Computed values

Formula, Space group, Case, Functional, Remark, Result, observed
trigonal TiBa2SbS6, P-3m1, -, WC, -, D(E) averaged from about 0.2 eV below to about 0.2 eV above EF 0.165 states/eV per atom, -
WTaS2Se2, -, isolated sheet, LDA, -, D(E) averaged from about 0.2 eV below to about 0.2 eV above EF 0.499 states/eV per atom, -
rhombohedral Ir3AgPt, R3m, -, PBEsol, -, D(E) averaged from about 0.2 eV below to about 0.2 eV above EF 1.208 states/eV per atom, -
monoclinic NiPtGeSi, P21/m, -, AM05, -, D(E) averaged from about 0.2 eV below to about 0.2 eV above EF 0.353 states/eV per atom, -
cubic ordered Mn3Al0.5Ga0.5C, Fm-3m, +1.6% uniaxial strain along [111], PBE, doubtful, D(E) averaged from about 0.2 eV below to about 0.2 eV above EF 0.738 states/eV per atom, -
TiTaMoAl, F-43m, -, revTPSS, doubtful, D(E) averaged from about 0.2 eV below to about 0.2 eV above EF 0.342 states/eV per atom; mean Fermi speed 2.240 10⁵ m/s, -
cubic Zn3Zr, Fm-3m, -, PBE, -, "D(E) averaged from about 0.2 eV below to about 0.2 eV above EF 0.332 states/eV per atom; mean Fermi speed 5.161 10⁵ m/s; polycrystalline shear modulus in the Voigt-Reuss-Hill approximation 28.99 GPa; Young's modulus (Voigt–Reuss–Hill average) 79.12 GPa; Poisson's ratio (Voigt–Reuss–Hill average) 0.364; speed of sound (longitudinal, polycrystalline) 4.331 km s⁻¹", -
monoclinic Hg2PdPt, C2/m, -, r²SCAN, -, D(E) averaged from about 0.2 eV below to about 0.2 eV above EF 0.365 states/eV per atom; mean Fermi speed 7.612 10⁵ m/s, -
monoclinic W3Ti, P2/m, +1.5% uniaxial strain along [001], PBE, -, D(E) averaged from about 0.2 eV below to about 0.2 eV above EF 0.874 states/eV per atom; E_strained − E_unstrained 2.680 meV per atom; uniaxial stress (tension positive) 3.415 GPa, -
orthorhombic Ni2Mn2N, Cmmm, at 12 GPa, PW91, -, D(E) averaged from about 0.2 eV below to about 0.2 eV above EF 0.749 states/eV per atom; spin polarisation near the Fermi level -26.52 %; largest atomic spin magnetic moment 2.448 Bohr magnetons, -
hexagonal SnMoSe4, P-6m2, on the lattice of MoReSe4, PBE+D3(BJ), -, D(E) averaged from about 0.2 eV below to about 0.2 eV above EF 0.345 states/eV per atom, -
ZrN, Fm-3m, on the lattice of TiN, RPBE, -, D(E) averaged from about 0.2 eV below to about 0.2 eV above EF 0.269 states/eV per atom; mean Fermi speed 11.88 10⁵ m/s; polycrystalline shear modulus in the Voigt-Reuss-Hill approximation 235.5 GPa; Young's modulus (Voigt–Reuss–Hill average) 622.8 GPa; stiffness matrix element C11 1299 GPa; stiffness matrix element C12 226.5 GPa, "unstrained ZrN (NaCl type, Fm-3m): shear modulus = 159 GPa; unstrained ZrN (fcc, Fm-3m): Young's modulus = 510 GPa"
WVC2, Pmm2, -1.5% biaxial strain in the (100) plane, revPBE, -, D(E) averaged from about 0.2 eV below to about 0.2 eV above EF 0.736 states/eV per atom; mean Fermi speed 3.006 10⁵ m/s; E_strained − E_unstrained 9.533 meV per atom; avg. in-plane stress (+ = tension) -10.51 GPa, -
Si4GeC3, P-43m, +1% uniaxial strain along [111], LDA, doubtful, D(E) averaged from about 0.2 eV below to about 0.2 eV above EF 0.106 states/eV per atom, -
tetragonal VWO4, I-4m2, -, WC, -, D(E) averaged from about 0.2 eV below to about 0.2 eV above EF 0.536 states/eV per atom; spin polarisation near the Fermi level 73.79 %; largest atomic spin magnetic moment 1.938 Bohr magnetons, -
KGdIr2S6, P4/mmm, -, r²SCAN, doubtful, D(E) averaged from about 0.2 eV below to about 0.2 eV above EF 0.753 states/eV per atom; spin polarisation near the Fermi level 5.37 %, -
MoFeGa, I4mm, +2.4% uniaxial strain along [001], PBE, doubtful, D(E) averaged from about 0.2 eV below to about 0.2 eV above EF 0.730 states/eV per atom; mean Fermi speed 3.012 10⁵ m/s, -
tetragonal Ni2SeO, P4/mmm, on the lattice of Ni2SO, PBE, -, D(E) averaged from about 0.2 eV below to about 0.2 eV above EF 0.767 states/eV per atom; mean Fermi speed 5.014 10⁵ m/s; largest atomic spin magnetic moment 0.000 Bohr magnetons, -
LaPb3, Pm-3m, on the lattice of LaSn3, PBEsol, doubtful, D(E) averaged from about 0.2 eV below to about 0.2 eV above EF 0.626 states/eV per atom; mean Fermi speed 5.681 10⁵ m/s, -
trigonal Ga3N2Sb, P3m1, +0.75% biaxial strain in the (0001) plane, LDA+SOC, "doubtful: the k-mesh, or the interpolation on it, may be too coarse", D(E) averaged from about 0.2 eV below to about 0.2 eV above EF 0.186 states/eV per atom, -
cubic MgCAg3, Pm-3m, -, PBE, -, D(E) averaged from about 0.2 eV below to about 0.2 eV above EF 0.187 states/eV per atom, -
β-diplatinum silicide, -, -, PBEsol, -, D(E) averaged from about 0.2 eV below to about 0.2 eV above EF 0.203 states/eV per atom, -
orthorhombic WZrGe2, Immm, -, WC, -, D(E) averaged from about 0.2 eV below to about 0.2 eV above EF 0.525 states/eV per atom; mean Fermi speed 5.775 10⁵ m/s, -
tetragonal RuZrN2, P4/mmm, -, PW91, -, D(E) averaged from about 0.2 eV below to about 0.2 eV above EF 0.719 states/eV per atom; mean Fermi speed 3.252 10⁵ m/s; spin polarisation near the Fermi level -29.83 %; largest atomic spin magnetic moment 0.404 Bohr magnetons, -
tetragonal TlZnScC2, P-4m2, -, revPBE, doubtful, D(E) averaged from about 0.2 eV below to about 0.2 eV above EF 0.222 states/eV per atom, -
trigonal AlCuAg, P3m1, +6.75% shear strain between [1-100] and [11-20], LDA, "doubtful: the k-mesh, or the interpolation on it, may be too coarse", D(E) averaged from about 0.2 eV below to about 0.2 eV above EF 0.290 states/eV per atom, -
trigonal ZrWSeTe3, P3m1, "-2.25% uniaxial strain along [1-100], other dimensions held", rev-vdW-DF2, -, D(E) averaged from about 0.2 eV below to about 0.2 eV above EF 0.395 states/eV per atom, -
CsCl-type HgCa, Pm-3m, -, RPBE, doubtful, D(E) averaged from about 0.2 eV below to about 0.2 eV above EF 0.679 states/eV per atom; mean Fermi speed 6.941 10⁵ m/s, -
orthorhombic WTiO5, Amm2, -4.5% biaxial strain in the (100) plane, vdW-DF, -, D(E) averaged from about 0.2 eV below to about 0.2 eV above EF 0.108 states/eV per atom, -
cubic Ag2LiSb, Fm-3m, -, PBE, -, D(E) averaged from about 0.2 eV below to about 0.2 eV above EF 0.122 states/eV per atom, -
NaCl-type mercuric sulfide, -, at 4 GPa, PBEsol, -, D(E) averaged from about 0.2 eV below to about 0.2 eV above EF 0.460 states/eV per atom; mean Fermi speed 5.718 10⁵ m/s, -
trigonal CuAl2, P-3m1, -, PBE, -, D(E) averaged from about 0.2 eV below to about 0.2 eV above EF 0.244 states/eV per atom; mean Fermi speed 10.07 10⁵ m/s, -